First-principles data

compound, symmetry, system, theory, remark, result
LaTiGe2 (001), Cmcm, 4.1-Å-thick slab, DFT (LDA), doubtful: it includes the strain energy of another functional's geometry, surface formation energy 1.50 J m-2
ordered Ge0.875Si0.125, P3m1, "neutral antisite Si on the Ge sublattice (site 5 of 7), 32-atom supercell", DFT-PBE, -, calculated highest occupied to lowest unoccupied eigenvalue gap 0.000 eV